With HSE06 on r2SCAN+rVV10 geometries, we obtain for a 4-layer stack of InSe in AbbA CaaC BccB CbbC stacking (stacking order: bottom → top, anions: uppercase) (remark: not checked against measurements) a fraction of the CBM state localized on layer 1 from the bottom of 21 %, a fraction of the CBM state localized on layer 2 from the bottom of 32 %, a fraction of the CBM state localized on layer 3 from the bottom of 30 % and a fraction of the CBM state localized on layer 4 from the bottom of 18 %. With r2SCAN+rVV10, we obtain for 4-layer WSe2 with AbA CaC AbA BaB stacking (stacking order: bottom → top, anions: uppercase) (remark: not checked against measurements) a fraction of the CBM state localized on layer 1 from the bottom of 13 %, a fraction of the CBM state localized on layer 2 from the bottom of 39 %, a fraction of the CBM state localized on layer 3 from the bottom of 33 % and a fraction of the CBM state localized on layer 4 from the bottom of 15 %.